C2H3KS3 (P21/c), (001) surface, ending in H over S by r2SCAN+rVV10 -> calculated surface bandgap E$_{g}$ 2.47 eV
CaLaAgTe$_{3}$ (P2$_{1}$/m), hydrogen interstitial (H$_{i}$) by r2SCAN+rVV10 with HSE06 band edges (remark: further charges may be stable) -> (1+/1−) transition level above the valence band 0.79 eV, (1+/1−) transition level below the conduction band 0.47 eV
I-Cu2WS4 (I-42m), P on S's site, in the growth that favours it most by r2SCAN+rVV10 with HSE06 band edges -> formation energy E$_{f}$ of the defect with charge +1 for a Fermi level at the top of the valence band 1.98 eV, formation energy E$_{f}$ of the defect with charge 0 for a Fermi level at the top of the valence band 2.24 eV, formation energy E$_{f}$ of the defect with charge -1 for a Fermi level at the top of the valence band 3.46 eV
L12 PdCu$_{3}$ (Pm$\bar{3}$m), (110) face, outermost layer a half layer of Cu, subsurface PdCu by r²SCAN -> vertical relaxation of surface copper (negative towards the centre of the slab) -0.20 Å
Ti$_{6}$Ga$_{2}$O (Fm$\bar{3}$m), (100) face, outermost layer Ti$_{4}$O, subsurface Ti$_{2}$Ga$_{2}$ by r²SCAN -> work function Φ 4.00 eV
ordered AlSb$_{0.25}$As$_{0.75}$ (P$\bar{4}$3m), antisite antimony on the aluminum sublattice (Sb$_{Al}$), at the allowed chemical potentials that minimize its formation energy by r2SCAN+rVV10 with HSE06 band edges -> defect formation energy E^f for a mid-gap Fermi level 1.72 eV
ZnO$_{2}$ (Pa$\bar{3}$), (210) face, outermost layer a half layer of O, subsurface a half layer of Zn, a half layer of O and O, from the bulk band edges by r²SCAN -> electron affinity 2.90 eV
TbPtAl (Pnma), (101) surface, ending in TbPt over Tb by r²SCAN -> work function Φ 3.06 eV